Computed values

| formula | space group | functional | remark | alloy formation enthalpy from the C2/m parent compounds NbCl$_4$ and NbBr$_4$ [meV per atom] |
|---|---|---|---|---|
| monoclinic ordered NbBr$_{2.5}$Cl$_{1.5}$ | Cm, #8 | HSE06+D3(BJ)-ATM | doubtful: it includes the strain energy of another functional's geometry | 17.53 |